Computed values

- amorphous InGaZnO4 (a-InGaZnO4), Ga atom (neighbours O at 1.85, 1.85 and 1.87 Å; H at 1.59 Å; nearest metal Ga at 3.03 Å; 1.59 Å from the defect) at an O vacancy holding two H (charge 0; as two H on metals; the missing O was bonded to 1 In and 2 Ga; nearest metals Ga at 2.0 Å, Ga at 2.0 Å, In at 2.4 Å, Zn at 2.9 Å and Zn at 3.0 Å): HSE06 on r²SCAN geometries (remark: such values missed their lab check; a learned potential made the glass) C_Q(⁷¹Ga) -9.1 MHz, electric-field-gradient (EFG) asymmetry η 0.31
- Si–O bond-breaking reaction of SiH2(SiH3)-OH (a cluster representing silicon) with HF in water, 3 extra explicit H2O, [etchant] = 1 M, associative pathway: ωB97M-V/SMD//B3LYP-D4 (remark: this method missed its lab check) E_el(reactant complex) − E_el(separated reactants) -28.8 kJ/mol, ΔE_elec of TS1 (Si–F formation, 2 H transfers) vs. separated reactants 0.7 kJ/mol, ΔE_elec of the first intermediate (adduct) vs. separated reactants -0.8 kJ/mol, electronic energy of the second saddle point (2 H transferred) relative to the separated-reactant asymptote -2.9 kJ/mol, electronic energy change on forming the second intermediate (an adduct) from the isolated reactants -48.4 kJ/mol, E_elec(PC) rel. to isolated reactants -45.2 kJ/mol
- reaction Ir(EtCp)(cod)* + O* → Ir(cod)* + cyclo[C(CH2CH3)(O)CHCHCHCH]* on Ir(111), cod: 1,5-cyclooctadiene: rev-vdW-DF2 (remark: DFT didn't follow the whole path) length of the breaking Ir-C bond in the transition state 2.27 Å, TS C···O distance (bond formation) 3.70 Å, magnitude of the TS imaginary frequency with the slab atoms held fixed 39 cm-1, net atomic Bader charges summed over the adsorbate in the transition state -0.60 e, ZPVE correction to the forward barrier height -0.09 eV
- Ru(0001) with 1.0 Cl per nm² on its terrace, etch step *RuO2Cl + *Cl → RuO2Cl2(g) (the Ru is an adatom, and takes Cl from the terrace), 1.01 nm² cell: rev-vdW-DF2//r²SCAN+rVV10 (remark: not checked against measurements; a structure isn't fully relaxed; the initial surface has a lower form) reaction energy with the product kept adsorbed in its lowest-energy geometry found 0.36 eV
- aqueous equilibrium [MnCl3(H2O)2]⁻ + Cl⁻ ⇌ [MnCl4]²⁻ + 2 H2O: ωB97M-V/C-PCM//B3LYP-D4 with no outer waters (remark: the same calculation in ωB97M-V/SMD missed its lab check) log10 of the association constant at 25 °C 3.3
- the reaction RhCl(CO)2* + BH2* → Rh(CO)2* + BH2Cl* on Rh(211): rev-vdW-DF2 (remark: this method missed its lab check) energy barrier measured from the isolated adsorbed reactants 0.89 eV
- a-InGaZnO (In:Ga:Zn = 5:1:6), O atom (bonded to 3 In and 1 Ga; 3.31 Å from the defect) at an O vacancy (charge 0; the missing O was bonded to 2 In and 2 Zn; nearest metals In at 1.6 Å, Zn at 1.8 Å, Zn at 2.1 Å, In at 2.3 Å and Ga at 3.7 Å): HSE06 on r²SCAN geometries (remark: such values missed their lab check; a learned potential made the glass) ¹⁷O NMR quadrupolar coupling parameter C_Q 2.39 MHz
- aqueous speciation reaction [Si(OH)4] + C6H6O = [Si(C6H5O)(OH)3] + H2O, ligand, in any protonation state: phenolate: ωB97M-V/SMD//B3LYP-D4 with 12 explicit outer waters (remark: not checked against measurements, and ωB97M-V/SMD's mean absolute error on binding constants is 1.8 log units) log10(K_eq) at T = 25 °C -2.1, ΔG° of reaction at 25 °C 12.0 kJ/mol